{"compound": "antiparallel bilayer of GaSe-type InS sliding from AbbA BaaB to AbbA CbbC stacking", "system": "sites lettered from the bottom, anions in capitals", "method": "LDA", "remark": "not checked against measurements", "lattice const. (fixed to the 1L value) [Å]": 3.804, "barrier to slide out of AbbA CbbC stacking [meV per unit cell]": 20.10, "sliding barrier per area (out of AbbA CbbC stacking) [meV/Å²]": 1.604, "per-cell sliding energy barrier out of AbbA BaaB stacking [meV per unit cell]": 19.01, "peak interlayer shear stress (out of AbbA CbbC stacking) [MPa]": 404}
{"compound": "bilayer of WSiGeN4 (N-Ge-N-W-N-Si-N from the bottom) on WSiGeN4 (N-Si-N-W-N-Ge-N from the bottom) sliding from AbBcBbA BaAcAaB to AbBcBbA CbBaBbC stacking", "system": "sites lettered from the bottom, anions in capitals", "method": "rev-vdW-DF2", "remark": "not checked against measurements", "lattice const. (fixed to the 1L value) [Å]": 2.959, "peak interlayer shear stress (out of AbBcBbA BaAcAaB stacking) [MPa]": 923}
{"compound": "SnSSe (Se-Sn-S from the bottom) on ZrS2 bilayer as its top layer slides from the AbC AcB into the AbC BaC stacking", "system": "sites lettered from the bottom, anions in capitals, strained to a common lattice", "method": "rev-vdW-DF2", "remark": "not checked against measurements", "lattice parameter a [Å]": 3.706, "electrostatic potential step change (top − bottom, in vacuum) [mV]": -65.6, "switchable 2D sheet polarization (half the size of the change in dipole per area normal to the plane) [pC/m]": 0.290}
{"compound": "6-layer stack of BN in Ab Bc Ca Ab Bc Ab stacking", "system": "sites lettered from the bottom, anions in capitals", "method": "optB86b-vdW", "remark": "not checked against measurements", "lattice const. (fixed to the 1L value) [Å]": 2.510, "potential step (top vacuum minus bottom vacuum) [mV]": 438.2, "out-of-plane dipole moment per unit area P_2D (positive upward) [pC/m]": 3.88}
{"compound": "1L CdCl2 sliding on 1L SnSe2 in parallel orientation from AbC-AbC to AbC-BcA stacking", "system": "sites lettered from the bottom, anions in capitals, strained to a common lattice", "method": "optB86b-vdW", "remark": "not checked against measurements", "lattice parameter a [Å]": 3.827, "electrostatic potential step change (top − bottom, in vacuum) [mV]": -20.0, "switchable 2D sheet polarization (half the size of the change in dipole per area normal to the plane) [pC/m]": 0.089}
{"compound": "a bilayer of WSSe (S-W-Se from the bottom) on WSSe (Se-W-S from the bottom) sliding from AbA BcB to AbA CaC stacking", "system": "under a vertical pressure of 4 GPa, sites lettered from the bottom, anions in capitals", "method": "LDA", "remark": "not checked against measurements", "lattice const. (fixed to the 1L value) [Å]": 3.191, "electrostatic potential step change (top − bottom, in vacuum) [mV]": 307.5, "switchable 2D sheet polarization (half the size of the change in dipole per area normal to the plane) [pC/m]": 1.361, "interlayer slip barrier [meV per unit cell]": 45.60, "interlayer slip barrier per unit interface area [meV Å⁻²]": 5.172, "maximum interfacial shear stress between the sliding layers [MPa]": 1414}
{"compound": "bilayer of H-WSeTe (Te-W-Se from the bottom) on H-WSeTe (Se-W-Te from the bottom) sliding from AbA BaB to AbA CbC stacking", "system": "sites lettered from the bottom, anions in capitals", "method": "optB86b-vdW", "remark": "not checked against measurements", "lattice const. (fixed to the 1L value) [Å]": 3.410}
{"compound": "ZrSSe(Se-Zr-S)/ZrSe2 on sliding AbC AbC → AbC BcA, ZrSSe on top and its atoms listed from the bottom", "system": "sites lettered from the bottom, anions in capitals, strained to a common lattice", "method": "LDA", "remark": "not checked against measurements", "lattice parameter a [Å]": 3.682}
{"compound": "WSe2 multilayer of 6 layers in the AbA BcB AbA CaC BcB CaC stacking order", "system": "sites lettered from the bottom, anions in capitals", "method": "optB86b-vdW", "remark": "not checked against measurements", "lattice const. (fixed to the 1L value) [Å]": 3.297, "potential step (top vacuum minus bottom vacuum) [mV]": 50.8, "out-of-plane dipole moment per unit area P_2D (positive upward) [pC/m]": 0.450}
{"compound": "AbbA/CaaC/AccA/CbbC-stacked 4-layer GaS", "system": "sites lettered from the bottom, anions in capitals", "method": "LDA", "remark": "not checked against measurements", "lattice const. (fixed to the 1L value) [Å]": 3.532, "potential step (top vacuum minus bottom vacuum) [mV]": 0.0, "out-of-plane dipole moment per unit area P_2D (positive upward) [pC/m]": 0.000}
{"compound": "bilayer of GaSe-type GaInS2 (S-Ga-In-S from the bottom) on SnS2 sliding from AbC AbbA to AbC BccB stacking", "system": "sites lettered from the bottom, anions in capitals, strained to a common lattice", "method": "LDA", "remark": "not checked against measurements", "lattice parameter a [Å]": 3.640, "electrostatic potential step change (top − bottom, in vacuum) [mV]": 9.0, "switchable 2D sheet polarization (half the size of the change in dipole per area normal to the plane) [pC/m]": 0.040, "energy barrier to sliding out of AbC AbbA stacking [meV per unit cell]": 19.86, "areal sliding barrier from AbC AbbA stacking [meV Å⁻²]": 1.731, "per-cell sliding energy barrier out of AbC BccB stacking [meV per unit cell]": 17.88}
{"compound": "bilayer of BiTeCl (Te-Bi-Cl from the bottom) on BiTeCl (Cl-Bi-Te from the bottom) sliding from AcB CbA to AcB AcB stacking", "system": "sites lettered from the bottom, anions in capitals", "method": "LDA", "remark": "not checked against measurements", "lattice const. (fixed to the 1L value) [Å]": 4.183, "sliding barrier (out of AcB AcB stacking) [meV per unit cell]": 45.11, "sliding barrier per area (out of AcB AcB stacking) [meV/Å²]": 2.977, "sliding barrier (out of AcB CbA stacking) [meV per unit cell]": 14.78, "peak interlayer shear stress (out of AcB AcB stacking) [MPa]": 600}
{"compound": "a bilayer of SnSSe (S-Sn-Se from the bottom) on SnS2 sliding from AbC AcB to AbC BaC stacking", "system": "sites lettered from the bottom, anions in capitals, strained to a common lattice", "method": "LDA", "remark": "not checked against measurements", "lattice parameter a [Å]": 3.656, "electrostatic potential step change (top − bottom, in vacuum) [mV]": -73.6, "switchable 2D sheet polarization (half the size of the change in dipole per area normal to the plane) [pC/m]": 0.326, "sliding energy barrier from AbC BaC stacking [meV per unit cell]": 27.61, "sliding barrier normalized by interface area, out of AbC BaC stacking [meV Å⁻²]": 2.385, "sliding energy barrier from AbC AcB stacking [meV per unit cell]": 20.78}
{"compound": "a bilayer of MoSSe (S-Mo-Se from the bottom) on MoSSe (Se-Mo-S from the bottom) sliding from AbA BcB to AbA CaC stacking", "system": "at -4% biaxial strain, sites lettered from the bottom, anions in capitals", "method": "optB86b-vdW", "remark": "not checked against measurements", "lattice constant (fixed at the monolayer value under this strain) [Å]": 3.096, "electrostatic potential step change (top − bottom, in vacuum) [mV]": 119.4, "switchable 2D sheet polarization (half the size of the change in dipole per area normal to the plane) [pC/m]": 0.529, "monolayer 2D elastic constant C11 [N/m]": 172.1, "monolayer 2D elastic constant C12 [N/m]": 35.6}
{"compound": "parallel bilayer of CdI2-type PbBr2 sliding from AbC AbC to AbC BcA stacking", "system": "sites lettered from the bottom, anions in capitals", "method": "r2SCAN+rVV10", "lattice const. (fixed to the 1L value) [Å]": 4.375}
{"compound": "α-In2Se3-type monolayer of AlGaS2Se with S-Al-Se-Ga-S stacking from the bottom", "system": "relaxed from a polar start, fourfold metal below and sixfold above", "method": "PBEsol", "remark": "not checked against measurements; another form is lower than the polar one", "lattice parameter a [Å]": 3.625, "thickness measured from the bottom atomic plane to the top atomic plane [Å]": 6.08, "vertical position of the middle anion relative to the mean of the two metal heights (positive up) [Å]": 0.329, "out-of-plane dipole moment per unit area P_2D (positive upward) [pC/m]": -13.73, "ΔV (vacuum above minus vacuum below) [V]": -1.550}